Ir on Pt's site beside a vacancy of Se in free-standing monolayer 1T-PtSe2 by hybrid DFT (HSE06) (remark: such sites, shapes and spins missed their lab check) → nearest-neighbour Ir–Se distance in charge state -1 2.40 Å, atomic charge of Ir by Bader partitioning, total charge -1 0.20 e